Computed values

At the DFT-PBEsol level, hexagonal Ag<sub>5</sub>Eu (P6/mmm) (remark: doubtful) shows a density of states within about 0.4 eV of the Fermi level of 1.045 states/eV per atom and a spin polarisation near the Fermi level of 59.60 %.

At the DFT-PBE level, the Ti<sub>Na</sub> defect in tetragonal BiNa (P4/mmm) (1 in 16) shows a density of states within about 0.4 eV of the Fermi level of 0.404 states/eV per atom, a spin polarisation near the Fermi level of 15.83 %, a net spin moment of the cell of 0.929 μB and a largest spin moment on one atom of 0.941 μB.

According to WC, Si substituting for Al in Al2Cu (P-3m1) (1 in 18) has a density of states within about 0.4 eV of the Fermi level of 0.272 states/eV per atom.

At the DFT-PBE level, Pt6STe5 (Cm) shows a density of states within about 0.4 eV of the Fermi level of 0.466 states/eV per atom.

According to MS2, the Fe<sub>V</sub> defect in cubic VNaKF<sub>6</sub> (F-43m) (1 in 4) (remark: doubtful) has a density of states within about 0.4 eV of the Fermi level of 0.465 states/eV per atom and a spin polarisation near the Fermi level of 52.92 %.

At the RPBE level, orthorhombic Ti<sub>3</sub>ScN<sub>4</sub> (Cmmm) shows a density of states within about 0.4 eV of the Fermi level of 0.371 states/eV per atom.

According to DFT-PBEsol, the Bi<sub>Ta</sub> defect in a sheet of tantalum(IV) sulfide (1 in 12) has a density of states within about 0.4 eV of the Fermi level of 0.417 states/eV per atom.

At the DFT (LDA) level, the As<sub>S</sub> defect (site 2 of 3) in trigonal ordered SnS<sub>0.75</sub>SeTe<sub>0.25</sub> (P3m1) (11.1% As) shows a density of states within about 0.4 eV of the Fermi level of 0.299 states/eV per atom.

At the DFT-PBEsol level, the B<sub>C</sub> defect (site 2 of 6) in trigonal NbSi<sub>2</sub>C<sub>3</sub> (P3m1) (5.56% B) shows a density of states within about 0.4 eV of the Fermi level of 0.281 states/eV per atom.

According to WC, orthorhombic ordered Al<sub>0.5</sub>In<sub>0.25</sub>Ga<sub>0.25</sub>Te<sub>0.75</sub>Se<sub>0.25</sub> (Immm) has a density of states within about 0.4 eV of the Fermi level of 0.379 states/eV per atom.

At the DFT-PBE level, the v<sub>Cu</sub><sup>0</sup> defect (next to 2 As, 8 Cu and 2 Sb) in tetragonal ordered Cu<sub>2</sub>Sb<sub>0.5</sub>As<sub>0.5</sub> (P4mm) (24-atom cell) shows a density of states within about 0.4 eV of the Fermi level of 0.343 states/eV per atom.

At the r2SCAN+D3(BJ) level, monoclinic SnTaS<sub>2</sub>Se<sub>2</sub> (Pm) shows a density of states within about 0.4 eV of the Fermi level of 0.309 states/eV per atom.

According to optB88-vdW, the Li<sub>i</sub><sup>0</sup> defect in trigonal Mo<sub>2</sub>WTaSe<sub>8</sub> (P3m1) (36-atom cell) has a density of states within about 0.4 eV of the Fermi level of 0.306 states/eV per atom.

At the DFT-PBEsol level, tetragonal CuCo (P4/mmm) shows a density of states within about 0.4 eV of the Fermi level of 1.060 states/eV per atom, a spin polarisation near the Fermi level of -70.13 % and a largest spin moment on one atom of 1.762 μB.

At the DFT-PBEsol level, Cd substituting for Ag (site 8 of 9) in Mg3Ag13 (P4mm) (1 in 26) (remark: doubtful) shows a density of states within about 0.4 eV of the Fermi level of 0.236 states/eV per atom.

According to DFT-r2SCAN, bcc iron (Im-3m) has a density of states within about 0.4 eV of the Fermi level of 0.622 states/eV per atom, a spin polarisation near the Fermi level of -62.96 % and a largest spin moment on one atom of 2.800 μB. As measured, Fe (Im-3m) has an ordered moment of 2.2 μB (bcc, for Fe, 0 K, neutron diffraction).